Simulation summary

Task: estimate the r2SCAN meta-GGA result for As$_{2}$GaIn$_{5}$Sb$_{4}$ (No. 5).
Answer: atomic volume 31.8 Å^3/atom

Task: estimate the HSE12 result for B3 magnesium selenide.
Answer: computed bandgap 3.95 eV
When it is measured, the band gap is 4.05 eV (zinc blende, 300 K).

Task: estimate the HISS result for rubidium tellurite (No. 150) (-0.75% biaxial strain in the (0001) plane).
Answer: lowest optical-branch frequency at the BZ center (negative for an imaginary mode) 58.14 1/cm

Q: What does DFT (PBEsol) give for Nb3MoRu2 (Cmmm) (-0.75% biaxial strain in the (001) plane)?
A: The atomic volume is 15.6 Å^3/atom.

Q: What does MACE-MPA-0 (machine-learned potential) give for Al$_{3}$MnRh$_{2}$ (No. 123) (+3% biaxial strain in the (110) plane)?
A: The E(ε) − E(0) is 18.81 meV atom⁻¹ and the mean in-plane normal stress in the tension-positive convention is 7.042 GPa.

Task: estimate the Stillinger-Weber (force field) result for ordered Cd$_{0.125}$Hg$_{0.5}$Zn$_{0.375}$Se (No. 160).
Answer: atomic volume 25.9 Å^3/atom

Q: What does DFT (PBEsol) give for CrTa$_{3}$ (No. 123) (remark: without LO-TO splitting)?
A: The ω$_{max}$(Γ) is 211 1/cm.

Task: estimate the HSEsol result for CuInNiZr (No. 216).
Answer: electronic density of states near the Fermi level (within about 0.2 eV) 0.279 states/eV per atom, average Fermi velocity 5.405 10⁵ m/s, polycrystalline shear modulus in the Voigt-Reuss-Hill approximation 65.58 GPa, polycrystalline Young's modulus (Hill) 171.7 GPa, elastic stiffness constant C$_{11}$ 206.7 GPa and elastic stiffness constant C$_{12}$ 121.2 GPa

Task: estimate the DFT (PBEsol) result for AgGeP (R3m) (remark: doubtful).
Answer: average ε$_{∞}$ 13.55 and long-wavelength refractive index n$_{∞}$ averaged over polarisation directions 3.682

Task: estimate the HSE06 hybrid DFT result for ordered Sn$_{0.75}$Si$_{0.25}$O$_{2}$ (No. 115) (at 2.5 GPa) (remark: without LO-TO splitting).
Answer: ω$_{max}$(Γ) 876 1/cm

Task: estimate the HISS result for Co$_{2}$InZr (No. 71).
Answer: electronic density of states near the Fermi level (within about 0.4 eV) 0.304 states/eV per atom, spin polarization around the Fermi energy -37.86 % and maximum local spin moment 1.903 μB

Q: What does RS-DDH give for AgAu$_{3}$Li$_{4}$Se$_{4}$ (No. 12) (on the lattice of Li4AgAu3S4)?
A: The computed smallest direct gap is 1.892 eV.

Q: What does PET-OMAD-S (machine-learned potential) give for MoSiTa$_{2}$ (No. 131)?
A: The atomic volume is 15.6 Å^3/atom.

Q: What does r²SCAN+SOC give for ordered Hg$_{0.5}$Zn$_{0.5}$Se (No. 122)?
A: The m$_{e}$* is 0.04 m_e.

Task: estimate the DFT (PBEsol) result for AsGePZn (No. 160) (at 1 GPa) (remark: without LO-TO splitting).
Answer: ω$_{max}$(Γ) 373 1/cm

Q: What does r2SCAN meta-GGA give for ordered Hf$_{0.25}$Zr$_{0.75}$ (No. 25)?
A: The electronic density of states near the Fermi level (within about 0.2 eV) is 0.824 states/eV per atom, the direction-averaged Drude plasma frequency is 3.878 eV and the direction-averaged ρλ is 15.71 10⁻¹⁶ Ω m².

Task: estimate the HISS result for Y4AlGa3O12 (P-1).
Answer: Γ-point frequency of the computational cell's topmost phonon branch 731.7 1/cm and mixing energy relative to YGaO$_{3}$ and YAlO$_{3}$ in the Pnma structure 3.844 meV atom⁻¹

Q: What does GW (G0W0@PBE) give for SiTi$_{3}$ (No. 223)?
A: The electronic density of states near the Fermi level (within about 0.2 eV) is 1.417 states/eV per atom.

Q: What does PBE0 give for MgCd2HgTe4 (Pm) (at 4 GPa) (remark: without LO-TO splitting)?
A: The ω$_{max}$(Γ) is 282 1/cm.

Q: What does MACE-MPA-0 (machine-learned potential) give for TaP (I41md)?
A: The Γ-point frequency of the computational cell's topmost phonon branch is 334.9 1/cm.

Q: What does r2SCAN meta-GGA give for LuSTe$_{3}$Tl$_{2}$Y (No. 6) (on the lattice of LaYTl2Te3S)?
A: The mean nearest-neighbour (NN) spacing is 3.034 Å and the mean distance between the lutetium site and the 6 closest atoms is 3.032 Å.

Q: What does DFT (PBEsol) give for scheelite-type yttrium orthovanadate (-2% biaxial strain in the (100) plane)?
A: The E(ε) − E(0) is 6.398 meV atom⁻¹ and the mean in-plane normal stress in the tension-positive convention is -4.414 GPa.

Q: What does r2SCAN meta-GGA give for KTO (No. 221) (+2.4% shear strain between [110] and [001])?
A: The E(ε) − E(0) is 2.460 meV atom⁻¹ and the shear component of the stress tensor is 2.585 GPa.

Task: estimate the HSE06 hybrid DFT result for CN$_{2}$TiV$_{2}$ (No. 107).
Answer: electronic density of states near the Fermi level (within about 0.2 eV) 0.376 states/eV per atom